Compound  Symmetry  System  Theory  Remark  Result
monoclinic Ga$_{3}$Al$_{2}$As$_{4}$Sb  Cm  neutral Al-site vacancy (next to 4 As), supercell of 30 atoms  PBE  doubtful: the moment doesn't fit the electron count, so bands are partly filled on this k-mesh  calculated gap between filled and empty levels 0.000 eV
WMoSeTe3  P3m1  neutral Te vacancy (site 1 of 3), 24-atom cell  PBE  -  calculated gap between filled and empty levels 0.275 eV
WMo2Si6  C222  -  r²SCAN  -  calculated gap between filled and empty levels 0.040 eV
orthorhombic GaAlPAs  Pmm2  neutral P-site vacancy (site 3 of 3), supercell of 24 atoms  LDA  -  calculated gap between filled and empty levels 0.000 eV
orthorhombic Ta$_{3}$VO$_{10}$  Amm2  neutral Ta-site vacancy (site 3 of 3), supercell of 28 atoms  r2SCANh  -  calculated gap between filled and empty levels 0.000 eV
monoclinic In$_{4}$AlGaN$_{6}$  Cm  neutral In-site vacancy (site 1 of 4), supercell of 36 atoms  r²SCAN  -  calculated gap between filled and empty levels 0.163 eV
trigonal GaAl$_{2}$P$_{2}$As  P3m1  neutral Cu in an interstitial position, supercell of 24 atoms  PBEsol  -  calculated gap between filled and empty levels 0.000 eV
rhombohedral ordered Mg$_{0.5}$Zn$_{0.5}$O  R3m  Ni dopant on a Zn site, on 1 of 7 sublattice sites  HSE03  -  calculated gap between filled and empty levels 2.618 eV; net spin moment of the cell 2 μB; largest spin moment on one atom 1.737 μB
perovskite KMgF3  Pm-3m  neutral K vacancy, 40-atom cell  B3LYP  -  calculated gap between filled and empty levels 0.000 eV; net spin moment of the cell 1 μB; largest spin moment on one atom 0.042 μB
tantalum disulphide  -  Nb dopant on a Ta site in a sheet, biaxially strained in plane by +4%, doped at 1 in 12  HSE06  doubtful: the step to a band edge, which was taken from another method's bands, may not hold here  calculated gap between filled and empty levels 0.000 eV
InGa2As3  P1  neutral Ga vacancy (site 3 of 4), 24-atom cell  LDA  -  calculated gap between filled and empty levels 0.000 eV
In2GaAlP4  P3m1  Pb substituting for Ga, 1 in 4  LDA  -  calculated gap between filled and empty levels 0.000 eV
orthorhombic SrB$_{4}$S$_{7}$  Pmn2$_{1}$  As dopant on a S site (site 4 of 4), doped with 7.14% arsenic  HSE06@PBE  -  calculated gap between filled and empty levels 1.469 eV; net spin moment of the cell 1 μB; largest spin moment on one atom 0.282 μB
orthorhombic ZnHgSeTe  Pmm2  I dopant on a Te site, doped with 12.5% iodine  PBE  -  calculated gap between filled and empty levels 0.000 eV
monoclinic Ga$_{4}$Al$_{3}$N$_{4}$P$_{3}$  Cm  C dopant on a N site (site 4 of 4), doped with 25% carbon  PBEsol  -  calculated gap between filled and empty levels 0.000 eV
trigonal ordered In$_{0.25}$Ga$_{0.75}$S  P3m1  Sb dopant on a S site (site 1 of 4), on 1 of 16 sublattice sites  HSE06+D3(BJ)  -  calculated gap between filled and empty levels 0.000 eV
rhombohedral GaBP$_{2}$  R3m  Si dopant on a B site, biaxial ε$_{∥}$ = +1% in (0001) ({111} in cubic indices), 14.3% Si  WC  -  calculated gap between filled and empty levels 0.000 eV
W2Mo2SeTe7  P3m1  In substituting for Mo (site 2 of 2), 1 in 6  RPBE  -  calculated gap between filled and empty levels 0.000 eV
Ba2SnTiO6  Fm-3m  Ta substituting for Sn, 1 in 4  r2SCAN+rVV10  -  calculated gap between filled and empty levels 0.000 eV
trigonal CdAl$_{2}$SnO$_{6}$  P$\bar{3}$m1  -  r²SCAN  -  calculated gap between filled and empty levels 0.000 eV
K2Sb2ZrS6  P-3  neutral S-on-Sb antisite, 33-atom cell  r²SCAN  -  calculated gap between filled and empty levels 0.626 eV
monoclinic YSc$_{2}$Al$_{2}$N$_{5}$  C2/m  neutral Sc-site vacancy, supercell of 30 atoms  PBE  -  calculated gap between filled and empty levels 0.000 eV
tetragonal Sc$_{2}$AlN$_{3}$  P4/mmm  C dopant on a N site (next to 2 Al and 4 Sc), on 1 of 24 sublattice sites  PBEsol  -  calculated gap between filled and empty levels 0.000 eV
monoclinic ordered In$_{0.4}$Ga$_{0.6}$As  Cm  Cd dopant on an In site (site 2 of 2), on 1 of 6 sublattice sites  PBEsol+D3(BJ)  -  calculated gap between filled and empty levels 0.000 eV